Simulation summary

outward O diffusion at the Al-terminated (110) facet of γ-TiAl, indices of the four-atom cell, the most weakly bound atom of an adsorbed layer of 10.2 O atoms/nm² (7 per cell), with the others left on the surface, from its most stable site 2.15 to 5 Å deep to that up to 2.15 Å deep
functional: r2SCAN+rVV10 + harmonic transition-state theory on rescaled rev-vdW-DF2 geometries and vibrations
remark: not checked against measurements; the slab may have a lower magnetic state
log₁₀ rate constant (s⁻¹) at 200 °C: 2.0
log₁₀ rate constant (s⁻¹) at 300 °C: 4.0
log₁₀ rate constant (s⁻¹) at 400 °C: 5.3

outward diffusion of N at the stepped Mo(321) surface, the most weakly bound atom of an adsorbed layer of 10.8 N atoms/nm² (6 per cell), with the others left on the surface, from its most stable site up to 2.15 Å deep to that on the surface
functional: r2SCAN+rVV10 + harmonic transition-state theory on rescaled rev-vdW-DF2 geometries and vibrations
remark: not checked against measurements; metastable, as a structure with another adatom moved lies lower; a whole plane shifted sideways, so it may depend on the slab's size
log₁₀ rate constant (s⁻¹) at 200 °C: -2.4
log₁₀ rate constant (s⁻¹) at 300 °C: 0.3
log₁₀ rate constant (s⁻¹) at 400 °C: 2.2

N out-diffusion at Si-terminated PtSi(011), cell axes b < a < c, 1.3 N per nm², starting at the favoured site 2.37–4.73 Å deep and ending at the favoured site ≤ 2.37 Å deep
functional: RPBE + harmonic transition-state theory on rescaled rev-vdW-DF2 geometries and vibrations
remark: not checked against measurements
log₁₀ rate constant (s⁻¹) at 200 °C: 3.8
log₁₀ rate constant (s⁻¹) at 300 °C: 5.4
log₁₀ rate constant (s⁻¹) at 400 °C: 6.6

outward diffusion of C at the ferromagnetic Co(0001) surface, carbon at 2.1 atoms per nm², moving from its lowest energy minimum at depths of 2.15 to 4.3 Å to its lowest at depths up to 2.15 Å
functional: RPBE + harmonic transition-state theory on rescaled rev-vdW-DF2 geometries and vibrations
remark: the same calculation in rev-vdW-DF2 missed its lab check; a lower route may have been missed
log₁₀ rate constant (s⁻¹) at 200 °C: -5.4
log₁₀ rate constant (s⁻¹) at 300 °C: -2.2
log₁₀ rate constant (s⁻¹) at 400 °C: 0.1

outward diffusion of N at the Rh(100) surface, the most weakly bound atom of an adsorbed layer of 10.4 N atoms/nm² (6 per cell), with the others left on the surface, from its most stable site up to 2.15 Å deep to that on the surface
functional: r2SCAN+rVV10 + harmonic transition-state theory on rescaled rev-vdW-DF2 geometries and vibrations
remark: not checked against measurements; a whole plane shifted sideways, so it may depend on the slab's size; metastable, as a structure with one of the layer's atoms under the surface lies lower; a lower route may have been missed
log₁₀ rate constant (s⁻¹) at 200 °C: 8.2
log₁₀ rate constant (s⁻¹) at 300 °C: 9.0
log₁₀ rate constant (s⁻¹) at 400 °C: 9.7

Hf2Si2O5N2 in non-crystalline form, reaction Hf-O + H2 → Hf-H + H-O of one molecule with one Hf-O bond, for one 2.21 Å Hf–O bond chosen for its low-energy transition state, attacked Hf coordinated by 6 O, leaving O by 3 Hf, Hf–O–Hf angles 99° and 137° to that bond
functional: transition-state theory on r2SCAN+rVV10
remark: not checked against measurements; a learned potential made the glass; other bonds change too; the search is unsure in glasses with a metal; the attacked bond doesn't fully break; a higher saddle may lie on the way; no tunnelling or back reaction
log10 of the rate constant in s⁻¹ from the pre-reaction complex at 400 °C: 5.4
log10 of the number of reactions per bond per second at 400 °C when equilibrated with the gas at 1 bar: 1.0
log10 of the rate constant in s⁻¹ from the pre-reaction complex at 900 °C: 8.1
log10 of the number of reactions per bond per second at 900 °C when equilibrated with the gas at 1 bar: 3.4

inward diffusion of O at the Mo/Si-terminated tetragonal MoSi2(110) surface, the most weakly bound atom of an adsorbed layer of 5.6 O atoms/nm² (3 per cell), with the others left on the surface, from its most stable site on the surface to that up to 2.15 Å deep
functional: r2SCAN+rVV10 + harmonic transition-state theory on rescaled rev-vdW-DF2 geometries and vibrations
remark: not checked against measurements; the saddle leads to a state with another adatom moved
log₁₀ rate constant (s⁻¹) at 200 °C: -9.4
log₁₀ rate constant (s⁻¹) at 300 °C: -5.5
log₁₀ rate constant (s⁻¹) at 400 °C: -2.7

LaAlO3 in non-crystalline form, reaction Al-O + NH3 → Al-NH2 + H-O of one molecule with one Al-O bond, one representative bond, r = 1.81 Å, attacked atom Al (neighbors O ×4), leaving atom O (neighbors Al ×2, La ×2, angles to the bond 94°/97°/158°)
functional: transition-state theory on r2SCAN+rVV10
remark: not checked against measurements; a learned potential made the glass; other bonds change too; may be several orders of magnitude too high; the search is unsure in glasses with a metal; includes the molecule's move from another atom, where it may react more easily; rough, as the saddle's unstable mode wasn't resolved; the attacked bond doesn't fully break; no tunnelling or back reaction
log10 of the rate constant in s⁻¹ from the pre-reaction complex at 25 °C: -14.6

GeSe in non-crystalline form, reaction Ge-Ge + CH3OH → Ge-OCH3 + H-Ge of one molecule with one Ge-Ge bond, at one 2.55 Å bond selected for low transition-state energy, attacked Ge coordinated by 1 Se and 3 Ge, leaving Ge by 3 Se and 1 Ge, its other bonds at 110°, 110° and 127° to the breaking bond
functional: transition-state theory on r2SCAN+rVV10
remark: not checked against measurements; a learned potential made the glass; other bonds change too; may be several orders of magnitude too high; the highest of 2 saddles; a higher saddle may lie on the way; no tunnelling or back reaction
log10 of the rate constant in s⁻¹ from the pre-reaction complex at 25 °C: 4.2
log10 of the number of reactions per bond per second at 25 °C when equilibrated with the gas at 1 bar: -15.8

out-diffusion of nitrogen at the (10-10) face of ruthenium, weakest-bound of 3 N adatoms per supercell (4.3 atoms/nm²), from its preferred site 2.15 to 4.3 Å below the surface to its preferred subsurface site in the top 2.15 Å, others still adsorbed
functional: RPBE + harmonic transition-state theory on rescaled rev-vdW-DF2 geometries and vibrations
remark: not checked against measurements
log₁₀ rate constant (s⁻¹) at 200 °C: -0.2
log₁₀ rate constant (s⁻¹) at 300 °C: 2.1
log₁₀ rate constant (s⁻¹) at 400 °C: 3.7

S in-diffusion at the Si-terminated (021) surface of C49-TiSi2, axes a < c < b, 1.2 S atoms/nm², from its most stable site up to 2.37 Å deep to that 2.37 to 4.73 Å deep
functional: BEEF-vdW + harmonic transition-state theory on rescaled rev-vdW-DF2 geometries and vibrations
remark: not checked against measurements; the real surface would probably be partly covered by its own adatoms; a host atom moved far off its site; metastable, as a structure with a displaced host atom lies over 1 eV lower
log₁₀ rate constant (s⁻¹) at 200 °C: -17.7
log₁₀ rate constant (s⁻¹) at 300 °C: -12.4
log₁₀ rate constant (s⁻¹) at 400 °C: -8.7

F out-diffusion at Al-terminated NiAl(100), least tightly bound of 3 adsorbed F per cell (4.5 per nm²), returning to its most stable surface site from its most stable site up to 2.15 Å below, with the others kept on the surface
functional: r2SCAN+rVV10 + harmonic transition-state theory on rescaled rev-vdW-DF2 geometries and vibrations
remark: not checked against measurements; metastable, as a structure with another adatom moved lies lower; a lower minimum on the inner side makes the barrier from there higher; the saddle leads to a state with another adatom moved
log₁₀ rate constant (s⁻¹) at 200 °C: 5.0
log₁₀ rate constant (s⁻¹) at 300 °C: 6.4
log₁₀ rate constant (s⁻¹) at 400 °C: 7.4